At the r²SCAN+rVV10 level, an Al atom (in AlCl2; bonded to 2 Cl, and to 2 O of the surface) of reacted AlCl3 (split into AlCl2 (on Ga and O) and Cl (on Ga)) on bare β-Ga2O3(010) (coverage 0.73 per nm²) (remark: the surface is metastable, as it has a lower form; other products may be lower) shows a shortest Al-Cl bond distance of 2.07 Å, a longest Al–Cl bond length of 2.20 Å, a min. Al-O bond length (to surface) of 1.75 Å, a longest Al–O bond length to the surface of 1.80 Å and a vertical distance above the highest heavy atom of the adsorbate-free surface of 1.3 Å. At the PBEsol ΔSCF on r²SCAN+rVV10 geometries level, an N atom (bonded to 2 C and Si, and to Mo of the surface) of intact adsorbed SiH2(NMe2)2 on uncovered (110) face of molybdenum (surface coverage 0.89 nm⁻²) (remark: its lab check passed, but had no case like this) shows a N 1s binding energy (referenced to the Fermi level, calibrated to one measured line) of 399.02 eV. At the r²SCAN+rVV10 level, SiH₃ adsorbed on Si(111)-(1×1)-H with monolayer H termination of the top Si atoms (molecular adsorption, coverage 0.87 nm⁻²) (remark: at best metastable, as a reacted form is lower in r2SCAN+rVV10) shows a net Bader charge of the adsorbate of 0.03 e, an adsorption-induced change in vacuum level, ΔE_vac of 0.04 eV and an unsigned net spin moment of the adsorbate by Hirshfeld population analysis of 0.76 μB. According to PBEsol, Hf₀.₅Zr₀.₅O₂, tetragonal, S.G. P42/nmc, cation sites 6.25% Si and 6.25% Ce (relaxed lattice parameters and positions (zero stress), one Hf₁₄Zr₁₄Si₂Ce₂O₆₄ SQS, no configurational averaging) (remark: not checked against measurements; the tetragonal cell is distorted, and is tetragonal only on average; the cell is held, and may deform if free) has a mean high-frequency relative permittivity of 5.38. At the HSE06 level, an N vacancy near the interface of Si₃N₄ on the polar faces of Al₀.₂₅Ga₀.₇₅N (distance into Al₀.₂₅Ga₀.₇₅N from interface 1 of 3.9 Å, interface 1 being the metal-polar (0001) face of Al₀.₂₅Ga₀.₇₅N against Si₃N₄, neighbours 4 Ga) (remark: one site in one model; this method missed its lab check) shows a vertical charge transition level above the Al₀.₂₅Ga₀.₇₅N VBM (charge 0 → -1) of 4.05 eV, a lattice relaxation energy following the vertical 0 → -1 transition of 0.77 eV, a vertical charge transition level above the Al₀.₂₅Ga₀.₇₅N VBM (charge -1 → 0) of 2.48 eV, a lattice relaxation energy following the vertical -1 → 0 transition of 0.80 eV and a mass-weighted atomic displacement on charge capture or emission, ΔQ (0/-1) of 3.5 amu^½ Å. According to ωB97X-D3(BJ), the TS of the protolysis ReCl₅(g) + CH₃OH(g) → Re(CH₃O)Cl₄(g) + HCl(g) (along the triplet reaction path) has an imaginary frequency magnitude of 830 cm^-1, a total Hirshfeld charge of the reactant 1 fragment of -0.11 e and a net spin population (α − β) on the first reactant moiety of 1.98. According to DD-PBE0 on HSE06 geometries, a vacant O site complexed with a Ga-on-Mg substitution in MgO (charge 0, spin 1/2, about C4v symmetry, nucleus: O with 6 Mg at 2.10 to 2.11 Å, 4.51 Å from the atom with the most spin, mean of 4 alike) (remark: the sign means little, as η is near 1) has a CQ(¹⁷O) of -0.17 MHz. According to RPBE on r²SCAN geometries, substitutional germanium on an zirconium site in a-ZrB₂ (mean of the per-site values) (remark: not checked against measurements; a learned potential made the glass) has a substitution energy relative to bulk Ge and bulk Zr of 3.04 eV. At the r²SCAN on HSE06 geometries level, an Ag-on-Ga substitution in GaN (charge 0, spin 1, about Cs symmetry, nucleus: Ga with 4 N at 1.94 to 1.95 Å, 1.94 Å from the atom with the most spin, mean of 2 alike, the lower in axial coupling's size of 2 such) (remark: the isotropic part lacks core polarization; in a test radical the isotropic part was over 25% off the all-electron value) shows an A_iso(⁶⁹Ga) of -32.3 MHz and a ⁶⁹Ga anisotropic hyperfine parameter b (A∥ = a + 2b) of -0.43 MHz. According to r²SCAN+rVV10, the band of the Ru-O stretch of O bonded to Mo and Ru (mixed with the Mo-Cl stretch of Cl bonded to Mo; one mode per cell) at the reacting site after the step MoO2Cl2 → MoOCl2* + O* on uncovered (0001) face of ruthenium (simulation cell of 1.0 nm²) (remark: not checked against measurements; the product may have lower forms) has an infrared band strength per cell for out-of-plane polarisation of 0.3 km/mol. At the PBEsol level, interstitial Ag diffusion in hafnon (HfSiO₄) (path: the lowest for long-range travel along one line, charge 0) (remark: a rival form or path lies close; the supercell may bias an open shell's anisotropy; not checked against measurements) shows a slope of migration energy vs. tensile biaxial strain in the (001) plane of 14 meV/% and a slope of the hopping barrier versus tensile strain for uniaxial loading along [100] of 7 meV/%. According to RPBE on rescaled r²SCAN geometries, Ar trapped at a vacancy of Al in Ti2AlC in P63/mmc (Ar next to 6 Ti and 6 Al) (remark: not checked against measurements) has a ZPE-uncorrected E_bind(Ar_i–vacancy) with attraction taken as positive of 3.56 eV and an Eb(Ar–vacancy) for interstitial Ar (positive = bound, incl. r²SCAN ZPE) of 3.57 eV. At the r²SCAN+rVV10 level, a ferroelectric o-phase (Pca21) Hf₀.₅Zr₀.₅O₂ (001) layer between two grounded O-terminated RuO₂ (100) contacts (8 cation planes thick, ordered alloy, rutile RuO2 strained to fit the film, abrupt single-domain model, polarization counted from cubic fluorite, with 1/2 O added for each outermost cation at its top interface, polarized away from the top interface, planes counted from the interface that the polarization points away from) (remark: not checked against measurements; the film became distorted at an interface) shows a polar cation–anion off-centring along the film normal in cation layer 7 of 0.17 Å. According to LAK on r²SCAN geometries, an O atom (bonded to 3 Ga; 2.38 Å from the defect) at an O vacancy (charge 0; the missing O was bonded to 3 Ga and 1 Zn; nearest metals Ga at 1.4 Å, Ga at 1.8 Å, Ga at 2.4 Å, Zn at 2.5 Å and Ga at 3.7 Å) in amorphous oxide with a metal composition of In:Ga:Zn = 1:4:1 (remark: such values missed their lab check; a learned potential made the glass) has a NQCC C_Q for ¹⁷O of -5.69 MHz. According to r²SCAN, an O atom (bonded to 2 In and 2 Ga; to 2 In and 1 Ga without the defect; 3.34 Å from the defect) at interstitial H (charge +1; as a hydroxyl; nearest metals Ga at 2.4 Å, Ga at 2.6 Å, In at 2.8 Å, In at 3.1 Å and Zn at 3.3 Å) in low-density non-crystalline InGaZnO₄ (mass density 5.24 g/cm³) (remark: such values missed their lab check; a learned potential made the glass; includes a lasting rearrangement of the glass) has a NQCC C_Q for ¹⁷O of 3.07 MHz and an asymmetry parameter η of the electric field gradient tensor of 0.56. At the r²SCAN level, a Zn atom (bonded to 4 O; 3.90 Å from the defect) at interstitial H (charge -1; as H on metal; nearest metals Ga at 1.6 Å, In at 1.9 Å, Zn at 2.7 Å, Zn at 3.0 Å and Ga at 3.2 Å) in amorphous oxide with a metal composition of In:Ga:Zn = 2:1:3 (remark: not checked against measurements; a learned potential made the glass; usually not the lowest form at this charge; without the cell's charged background, about 0.2 eV higher per unit of positive charge; with the core hole its sign may differ) shows an initial-state Zn 1s core-level shift (CLS) from the mean Zn binding energy in the defect-free film of -0.20 eV and a Zn 1s binding energy shift in the initial-state approximation, relative to the same atom without the defect of -0.08 eV.